HSE06 run on Ag₂Pd₄Al (space group P1) finished: density of states within about 0.4 eV of the Fermi level = 0.267 states/eV per atom
HSE06 run on InAl₆P₄As₃ (space group R3m), neutral vacant As site (Va_As) (site 3 of 3), 42-atom host supercell (remark: doubtful) finished: net spin moment of the cell = 0.500 μB, largest spin moment on one atom = 0.035 μB
HSE06 run on Co₂NiPt₂ (space group Amm2) (remark: doubtful: it includes the strain energy of another functional's geometry) finished: formation energy = -0.33 eV/atom
r2SCAN run on LiNbO3-type ZnTiO3 (space group R3c), Hf substituting for Zn, 1 in 8 finished: theoretical widest gap near the Fermi level = 2.963 eV, theoretical gap between filled and empty levels = 0.000 eV; vs observed: undoped ZnTiO3 (R-3): band gap = 3.06 eV
HSE06 run on CuCoS₂ (space group R3̄m), (112̄0) face, 11.6 Å thick finished: ionization energy = 6.19 eV
LDA run on RbAgGaF₆ (space group C2), (100) face, 8.6 Å thick finished: work function = 7.30 eV
B3PW91 run on Ca3C3Cl2 (space group Cmcm), Sc substituting for Ca (8-fold site), 1 in 12 (remark: doubtful) finished: theoretical widest gap near the Fermi level = 1.371 eV
PBEsol run on Pb₇SnSe₃Te₅ (space group P1), neutral Se-on-Pb antisite (Se_Pb) (site 5 of 7), 32-atom host supercell finished: mean outward shift of the defect site's first shell of neighbours = 0.002 Å, largest shift of a host atom = 0.334 Å
r2SCAN run on Mg₃AuZn₂ (space group P4/mmm), (110) face, 7.0 Å thick (remark: doubtful) finished: density of states within about 0.2 eV of the Fermi level = 0.387 states/eV per atom
HSE06 run on YNbAsO (space group P4/nmm), (100) face, 5.9 Å thick finished: work function = 3.63 eV
PBEsol run on RhIn₂ (space group I4/mcm), (101) face, 6.4 Å thick (remark: doubtful: the cells may differ in a second way, such as a distortion that only some of them made, so their differences needn't come from the stated change) finished: mean distance to the nearest neighbour = 2.655 Å, distance between the film's outermost nuclei = 4.832 Å, shortest distance between two atoms = 2.619 Å
optB88-vdW run on Ti5Sn3 (space group P63/mcm), Ta substituting for Ti (15-fold site), 1 in 20 finished: density of states within about 0.4 eV of the Fermi level = 0.932 states/eV per atom
r2SCAN+rVV10 run on V₂S (space group P4/nmm), neutral S-on-vanadium antisite (S_V) (14-fold site), 24-site supercell, μ_V at the V-rich limit (remark: doubtful: it includes the strain energy of another functional's geometry) finished: formation energy = 2.96 eV
r2SCAN+SOC run on α-Ta₂C (space group P3̄m1), Al substituting for Ta (Al_Ta), 1 of 18 replaced finished: density of states within about 0.4 eV of the Fermi level = 0.248 states/eV per atom
r2SCAN run on HfVO₄ (space group P2₁/c), (001) face, 14.6 Å thick finished: surface energy = 1.04 J/m2
r2SCAN+rVV10 run on MgLaPdAg (space group R3m), (112̄0) face, 7.0 Å thick finished: work function = 3.51 eV
BEEF-vdW run on HfTaB₄ (space group P6/mmm), Zr substituting for Hf (Zr_Hf), 1 of 4 replaced (remark: doubtful) finished: density of states within about 0.4 eV of the Fermi level = 0.246 states/eV per atom
HSE12 run on In2Al5P3As4 (space group R3m), Si substituting for P (next to 4 Al), 1 in 9 (remark: doubtful) finished: net spin moment of the cell = 1 μB
r2SCAN+D3(BJ)-ATM run on CaGa₄ (space group I4/mmm) (remark: doubtful: it includes the strain energy of another functional's geometry) finished: formation energy = -0.43 eV/atom
LDA run on Y8ZnTe4Se3 (space group R-3m), neutral Te interstitial, 32-atom cell, from the pure elements (remark: doubtful: it includes the strain energy of another functional's geometry) finished: formation energy = -0.04 eV
SCAN+rVV10 run on InAl₂P₂Sb (space group Cm), Se substituting for P (Se_P) (next to 3 Al and 1 In), 1 of 12 replaced finished: theoretical widest gap near the Fermi level = 1.298 eV, theoretical gap between filled and empty levels = 0.000 eV
AM05 run on AgSnCl₃ (space group R3̄) finished: volume = 27.3 Å³/atom
EAM (force field) run on W₂Pt₆CuAg₃ (space group I4mm) finished: transverse speed of sound in a polycrystal = 1.619 km/s, elastic Debye temperature = 218.7 K
r2SCAN run on Ruddlesden-Popper Sr₂TiO₄ (space group I4/mmm), Gd substituting for Sr (Gd_Sr), 1 of 10 replaced (remark: doubtful) finished: net spin moment of the cell = 6.875 μB, largest spin moment on one atom = 6.926 μB
r2SCAN+D3(BJ) run on Sn₂GeSi₃N₈ (space group Cc) (remark: doubtful) finished: hole mass (harmonic mean over directions) = 1.504 m_e
PBEsol run on TiSn₂ (space group Fddd), neutral vacant Ti site (Va_Ti), 36-atom host supercell finished: density of states within about 0.4 eV of the Fermi level = 0.772 states/eV per atom
HSE06 run on SrPd2Al (space group R-3m) (remark: doubtful: it includes the strain energy of another functional's geometry) finished: formation energy = -0.87 eV/atom
PBEsol run on Ti₅Al₂CN₂ (space group R3̄m), neutral vacant Ti site (Va_Ti) (next to 3 N), 40-atom host supercell finished: density of states within about 0.4 eV of the Fermi level = 0.438 states/eV per atom
PBEsol run on FePd₂Zn, (110) film, ~8 Å thick, outermost Zn replaced by Ag finished: net magnetic moment = 0.87 μB/atom
r2SCAN run on V₄CrCo (space group P4/mmm), (110) face, 6.1 Å thick (remark: doubtful) finished: work function = 4.68 eV
r2SCAN run on Hf₃Ti₂S₄Se₆, neutral vacant S site (Va_S) (site 2 of 4) in a sheet, 30-atom host supercell finished: theoretical widest gap near the Fermi level = 0.852 eV, theoretical gap between filled and empty levels = 0.000 eV
optPBE-vdW run on Sc₄IrCo₂ (space group R3̄m) finished: density of states within about 0.2 eV of the Fermi level = 0.631 states/eV per atom